BEEF-vdW predicts that L10 NbIr has an enthalpy of formation of -0.5 eV per atom.
As measured, ZnCo2O4 (spinel, Fd-3m) has a highest zone-centre phonon of 686.31 cm⁻¹ (A1g, highest Raman mode, cation-disordered electrodeposited film, Raman spectroscopy). PBEsol, harmonic, on the crystal relaxed again in that gives spinel ZnCo₂O₄ (remark: without LO-TO splitting) a highest Γ-point phonon frequency of 698 cm-1.